TbRu₂Ge₂ in I4/mmm, (001) surface plane, terminated by a half-occupied layer of Tb, with Ge beneath; DFT-r2SCAN; Δz of surface Tb (positive away from the slab center): -0.57 Å
antiperovskite Ca₃BiN in Pm-3m, Bi-on-N antisite defect (BiN), in the growth that favours it most; r2SCAN with HSE06 band edges; energy of formation for net charge +2 with the electron chemical potential at the VBM: 4.53 eV; energy of formation for net charge +1 with the electron chemical potential at the VBM: 4.10 eV; energy of formation for net charge 0 with the electron chemical potential at the VBM: 4.14 eV
SbAsS₃ in Pnma, (001) surface plane, S-terminated, with AsS beneath, from the bulk band edges; DFT-HSE06; electron affinity: 3.90 eV
praseodymium oxytelluride (Pr₂O₂Te) in I4/mmm, native Pr interstitial (Prᵢ); r2SCAN with HSE06 band edges; PL FWHM (300 K, hole capture, initial charge +2): 0.45 eV
Sr₂Rh₃Ir in R-3m, (0001) surface plane, terminated by a half-occupied layer of Ir, with Sr beneath; DFT-r2SCAN; work function Φ: 2.36 eV
Ba₃Nb₂O₂(PO₄)₄ in P-1, F replacing O (FO), site 2i at 0.23 0.57 0.6, in the growth that favours it most; r2SCAN with HSE06 band edges; energy of formation for net charge +1 with the electron chemical potential at the VBM: -3.02 eV; energy of formation for net charge 0 with the electron chemical potential at the VBM: 0.45 eV
Na2CuGaF7 in C2/c, neutral F vacancy, site 8f at 0.12 0.33 0.05, F-rich; DFT-r2SCAN; formation energy without structural relaxation: 4.23 eV
α-quartz silica in P3₂21, O–Hf complex (Oᵢ–Hf_Si); DFT-HSE06; association energy for (Hf_Si-Oᵢ)⁺² from Hf_Si⁰ + Oᵢ⁺¹ + h⁺ (positive means attraction): 1.79 eV; association energy for (Hf_Si-Oᵢ)⁰ from Hf_Si⁰ + Oᵢ⁰ (positive means attraction): 0.32 eV; association energy for (Hf_Si-Oᵢ)⁻¹ from Hf_Si⁰ + Oᵢ⁻¹ (positive means attraction): 0.90 eV; association energy for (Hf_Si-Oᵢ)⁻² from Hf_Si⁰ + Oᵢ⁻² (positive means attraction): 1.11 eV
Bi₆TeO₁₂ in R-3, neutral missing Te atom (VTe), Te-rich; DFT-r2SCAN; E_form: 8.87 eV
Cu5Cr2O10 in P-1, (100) surface, ending in Cu over O; DFT-r2SCAN; surface energy: 0.53 J m-2
silicon (Si), substitutional Se atom (SeSi), in the growth that favours it most; r2SCAN with HSE06 band edges (remark: further charges may be stable); energy of formation for net charge +2 with the electron chemical potential at the VBM: 0.97 eV; energy of formation for net charge +1 with the electron chemical potential at the VBM: 1.40 eV; energy of formation for net charge 0 with the electron chemical potential at the VBM: 2.27 eV
Ni3Ga in Pm-3m, (110) surface, ending in half a plane of Ni over NiGa; DFT-r2SCAN; average surface stress (f_xx + f_yy)/2 (positive in tension): 1.9 N/m
bismuth copper oxyselenide (BiCuOSe) in P4/nmm, N replacing O (NO); r2SCAN with HSE06 band edges; transition level ε(0/-1) measured from the VBM: 0.00 eV; transition level ε(0/-1) measured down from the CBM: 1.13 eV
NaCl-type scandium monosulfide, dilute Si impurity; DFT-r2SCAN (remark: it replaces S; with a chemical potential of -4.1 eV for the replaced atom); heat of solution ΔH_sol from the pure element: -1.75 eV
NASICON-type NaHf₂(AsO₄)₃, Na-on-Hf antisite defect (NaHf); r2SCAN with HSE06 band edges (remark: further charges may be stable); no. of unpaired electrons for defect charge 0: 1; no. of unpaired electrons for defect charge -1: 0.00; no. of unpaired electrons for defect charge -2: 1; no. of unpaired electrons for defect charge -3: 0.00
Sc₈C₄N in R-3m; DFT-r2SCAN; first-neighbor distance r(Sc–C): 2.25 Å; first-neighbor distance r(Sc–N): 2.34 Å